Computed values

formula  system  method  remark  net Si growth per cycle at 200 °C [atoms/nm²]  net Ti growth per cycle at 200 °C [atoms/nm²]
thermal TiSi ALD on Si-terminated TiSi(210) (b < c < a) using a Ti(C6H6)2/Si3H8 pulse sequence  doses: 10 Pa for 2 s then 100 Pa for 10 s, with 5 s purges  a mean-field microkinetic model on rev-vdW-DF2 (worse than guessing on published processes)  this model missed its lab check; the model has no sink for the precursor's carbon, so any that stays limits growth; no growth of TiSi, with solid SiC favoured; that may be false, as this functional puts deposition too far uphill  0.00  0.00